Computed values

[r2SCAN] tetragonal PdTeI in P4₂/mmc, No. 131, (001) surface plane, 11.2 Å thin film: surface energy σ = 0.14 J/m2
[r2SCAN] tetragonal TiPdNiAu in I4̄m2, No. 119, (100) surface plane, 7.7 Å thin film: surface energy σ = 2.09 J/m2
[MACE-MPA-0 (machine-learned potential)] Ti4TaAl5 in P4/mmm, (110) surface, 5.9 Å film: surface energy σ = 1.72 J/m2
[HSE06] hexagonal Sc₂TiB₆ in P6/mmm, No. 191, (101̄0) surface plane, 4.6 Å thin film (remark: doubtful: it includes the strain energy of another functional's geometry): surface energy σ = 3.13 J/m2
[PBEsol] AgCuGeSe3 in Cc, (010) surface, 6.0 Å film: surface energy σ = 0.33 J/m2
[r2SCAN+rVV10] tetragonal Rb₂NaMnF₆ in I4/mmm, No. 139, (100) surface plane, 5.9 Å thin film (remark: doubtful: it includes the strain energy of another functional's geometry): surface energy σ = 0.53 J/m2
[rMS-RPBEl] V2Ir3Al in P4/mmm, (110) surface, 7.9 Å film (remark: doubtful: it includes the strain energy of another functional's geometry): surface energy σ = 2.97 J/m2
[mBEEF] tetragonal Hg₂ZnSTe₂ in I4̄m2, No. 119, (100) surface plane, 4.3 Å thin film (remark: doubtful: it includes the strain energy of another functional's geometry): surface energy σ = 0.12 J/m2
[HSE03] wolframite-type ScTaO₄, (110) surface plane, 11.0 Å thin film (remark: doubtful: it includes the strain energy of another functional's geometry): surface energy σ = 1.52 J/m2
[r2SCAN+SOC] tetragonal CdHg₄SSe₄ in I4̄m2, No. 119, (100) surface plane, 8.6 Å thin film (remark: doubtful: it includes the strain energy of another functional's geometry): surface energy σ = 0.22 J/m2
[BEEF-vdW] rhombohedral PbSnPo₂ in R3̄m, No. 166, (112̄0) surface plane, 9.2 Å thin film (remark: doubtful: it includes the strain energy of another functional's geometry): surface energy σ = 0.20 J/m2
[r2SCAN] hexagonal SrAuAs in P6̄m2, No. 187, (112̄0) surface plane, 8.9 Å thin film: surface energy σ = 0.81 J/m2